Calculated properties

formula & space group & method & remark & mixing enthalpy with respect to Cm Cs$_3$Bi$_3$Te$_2$SSe$_3$ and Cm Rb$_3$Bi$_3$Te$_2$SSe$_3$ [meV per atom] \\
\hline
Cs$_2$RbBi$_3$Te$_2$SSe$_3$ & P1 & DFT (LDA) & doubtful: it includes the strain energy of another functional's geometry & 1.776 \\